the gas-phase formation of MoO<sub>2</sub>(SiCl<sub>3</sub>)Br and HBr from MoO<sub>2</sub>Br<sub>2</sub> and SiHCl<sub>3</sub> by silylation was studied in ωB97M-V//ωB97X-D3(BJ), where its Eckart κ(T) for the highest transition state at T = 100 °C equals 1.1, its Eckart κ(T) for the highest transition state at T = 200 °C equals 1.1, its Eckart κ(T) for the highest transition state at T = 300 °C equals 1 and its Eckart κ(T) for the highest transition state at T = 400 °C equals 1. Within ωB97M-V//ωB97X-D3(BJ), the gas-phase abstraction Ru(cymene)(tmm) + H → Ru(cyclo[C(C(CH3)2)CHCHC(CH3)CHCH])(tmm) + H2 (cymene: p-cymene, tmm: trimethylenemethane) is found to have an Eckart κ(T) for the highest transition state at T = 100 °C of 2.6, an Eckart κ(T) for the highest transition state at T = 200 °C of 1.8, an Eckart κ(T) for the highest transition state at T = 300 °C of 1.5 and an Eckart κ(T) for the highest transition state at T = 400 °C of 1.4. Within ωB97M-V//ωB97X-D3(BJ), the gas-phase reaction Ru(EtCp)(dmpd) + C6H5OH → Ru(OC6H5)(EtCp) + Hdmpd (second reactant: a molecular model of a phenolic hydroxyl; surface modeled: an oxidised carbon mask, or a resist; Hdmpd: 2,4-dimethyl-1,3-pentadiene, dmpd: 2,4-dimethylpentadienyl) is found to have an Eckart κ(T) for the highest transition state at T = 100 °C of 1, an Eckart κ(T) for the highest transition state at T = 200 °C of 1, an Eckart κ(T) for the highest transition state at T = 300 °C of 1 and an Eckart κ(T) for the highest transition state at T = 400 °C of 1. the gas-phase formation of MoO(SiH<sub>3</sub>)Cl<sub>3</sub> and HCl from MoOCl<sub>4</sub> and SiH<sub>4</sub> by silylation was studied in ωB97M-V//ωB97X-D3(BJ) (ωB97X-V for some structures), where its Eckart κ(T) for the highest transition state at T = 100 °C equals 1.6, its Eckart κ(T) for the highest transition state at T = 200 °C equals 1.3, its Eckart κ(T) for the highest transition state at T = 300 °C equals 1.2 and its Eckart κ(T) for the highest transition state at T = 400 °C equals 1.1. the gas-phase formation of Ti(SiCl<sub>3</sub>)Br<sub>3</sub> and HBr from TiBr<sub>4</sub> and SiHCl<sub>3</sub> by silylation was studied in ωB97M-V//ωB97X-D3(BJ), where its Eckart κ(T) for the highest transition state at T = 100 °C equals 1.3, its Eckart κ(T) for the highest transition state at T = 200 °C equals 1.2, its Eckart κ(T) for the highest transition state at T = 300 °C equals 1.1 and its Eckart κ(T) for the highest transition state at T = 400 °C equals 1.1. the exchange reaction BCl<sub>3</sub>(g) + Al(C<sub>2</sub>H<sub>5</sub>)<sub>3</sub>(g) → BCl<sub>2</sub>CH<sub>2</sub>CH<sub>3</sub>(g) + Al(C<sub>2</sub>H<sub>5</sub>)<sub>2</sub>Cl(g) was studied in ωB97M-V//ωB97X-D3(BJ), where its Eckart κ(T) for the highest transition state at T = 100 °C equals 1, its Eckart κ(T) for the highest transition state at T = 200 °C equals 1, its Eckart κ(T) for the highest transition state at T = 300 °C equals 1 and its Eckart κ(T) for the highest transition state at T = 400 °C equals 1. the gas-phase reaction HfCpCl3 + Si(NH2)(OSiH3)3 → Hf(NH2)CpCl2 + SiCl(OSiH3)3 (second reactant: a molecular model of an amino group on oxide; surface modeled: silicon oxynitride) was studied in ωB97M-V//ωB97X-D3(BJ) (remark: another of the model's groups binds in the highest saddle, which may lie too low), where its Eckart κ(T) for the highest transition state at T = 100 °C equals 1, its Eckart κ(T) for the highest transition state at T = 200 °C equals 1, its Eckart κ(T) for the highest transition state at T = 300 °C equals 1 and its Eckart κ(T) for the highest transition state at T = 400 °C equals 1. the addition channel of the gas-phase MoO<sub>2</sub>I<sub>2</sub> + Si<sub>2</sub>H<sub>6</sub> reaction leading to MoO(SiH<sub>3</sub>O)(SiH<sub>3</sub>)I<sub>2</sub> was studied in ωB97M-V//ωB97X-D3(BJ), where its Eckart κ(T) for the highest transition state at T = 100 °C equals 1, its Eckart κ(T) for the highest transition state at T = 200 °C equals 1, its Eckart κ(T) for the highest transition state at T = 300 °C equals 1 and its Eckart κ(T) for the highest transition state at T = 400 °C equals 1.